DFT results

With optPBE-vdW, we obtain for a neutral In vacancy (site 1 of 2) in tetragonal Ti5AuIn4 intermetallic (No. 123) (40-atom cell, chemical potentials of the pure elements) (remark: doubtful: it includes the strain energy of another functional's geometry) an E_form of 2.04 eV. Calculations on a neutral Pb vacancy (site 2 of 2) in rhombohedral magnesium lead sulfide MgPb3S4 (No. 166) (32-atom cell, chemical potentials of the pure elements) with LDA yield an E_form of 2.17 eV. Calculations on a neutral La-on-K antisite (site 2 of 2) in rhombohedral rubidium potassium lanthanum iodide RbK2LaI6 (No. 146) (30-atom cell, chemical potentials of the pure elements) with rev-vdW-DF2 yield an E_form of 1.75 eV. With r2SCAN+D3(BJ)-ATM+SOC, we obtain for a neutral Si vacancy (site 3 of 3) in tetragonal NbSi7C8 (No. 115) (64-atom cell, chemical potentials of the pure elements) an E_form of 4.59 eV. Calculations on a neutral O vacancy (5-fold site) in cubic magnesium aluminum oxide Mg6AlO8 (No. 225) (60-atom cell, chemical potentials of the pure elements) with MACE-MPA-0 (machine-learned potential) yield an E_form of -0.06 eV. With LDA, we obtain for a neutral Se vacancy (site 4 of 4) in trigonal ordered In0.5Ga0.5Se (No. 156) (32-atom cell, chemical potentials of the pure elements) (remark: doubtful: it includes the strain energy of another functional's geometry) an E_form of 2.18 eV. With r2SCAN, we obtain for a neutral N vacancy in tetragonal ZnCa2NSb (No. 123) (30-atom cell, chemical potentials of the pure elements) an E_form of 1.22 eV. With HSE06, we obtain for a neutral Sn vacancy in monoclinic In5Sn2Bi4 intermetallic (No. 10) (33-atom cell, chemical potentials of the pure elements) (remark: doubtful: it includes the strain energy of another functional's geometry) an E_form of -0.12 eV. With r2SCAN, we obtain for a neutral Al vacancy (site 1 of 2) in trigonal indium aluminum nitride In2AlN3 (No. 156) (36-atom cell, chemical potentials of the pure elements) an E_form of 7.80 eV. Calculations on the neutral Ti self-interstitial in monoclinic Ti8N3O (No. 12) (36-atom cell, chemical potentials of the pure elements) with LDA (remark: doubtful: it includes the strain energy of another functional's geometry) yield an E_form of 4.00 eV. Calculations on a neutral Al-on-Ca antisite in tetragonal Ca2Ag3Ga4Al intermetallic (No. 115) (30-atom cell, chemical potentials of the pure elements) with HSE06 (remark: doubtful: it includes the strain energy of another functional's geometry) yield an E_form of 2.47 eV. Calculations on a neutral Co vacancy in CaCo4P2 (P42/mnm) (28-atom cell, from the pure elements) with r2SCAN+rVV10 (remark: doubtful: the cells may be in different spin or electronic states, so their differences needn't come from the stated change) yield an E_form of 0.80 eV.